We ran SevenNet-l3i5 (machine-learned potential) on LaYAg3Zn (#8) ((100)-plane biaxial strain: -2%) and found that its V/N is 22.8 A^3/atom.
We ran MACE-MPA-0 (machine-learned potential) on CoAl6Ge2 (#174) (-1.5% uniaxial strain parallel to [11-20]) and found that its V/N is 16.5 A^3/atom.
We ran PET-OMat-S (machine-learned potential) on CsAg2TlSe2 (#164) and found that its V/N is 30.3 A^3/atom.
When Co3Ge2Te2 (#166) is calculated with MACE-MPA-0 (machine-learned potential) (remark: doubtful: it relaxed to a cell whose proportions differ from the given one's by over 8%), the V/N is 17.4 A^3/atom.
When Ar (Fm-3m) (at 4 GPa) is calculated with r2SCAN+rVV10, the V/N is 25.5 A^3/atom.
When Ni2CuIn5 (#44) is calculated with HSE06, the V/N is 20.0 A^3/atom.
When In4GaAlAs6 (Cm) (+0.8% biaxial strain in the (001) plane) is calculated with r²SCAN, the V/N is 26.8 A^3/atom.
When BaYCu2Sn2 (#164) is calculated with PBEsol, the V/N is 24.6 A^3/atom.